LDA on r2SCAN+rVV10 geometries run on a shorted capacitor of polar (Pca21) HfO2 (111) between Ru(0001) electrodes, 6 cation planes thick, hcp Ru strained to fit the film, abrupt single-domain model, polarization counted from cubic fluorite, with 1/2 F added for each outermost cation at its top interface, polarized away from the top interface (remark: not checked against measurements; includes any change in the interface's reconstruction) finished: energy change from the stoichiometric interface (relative to F2 at 0 K, uncorrected) = -3.24 eV per F added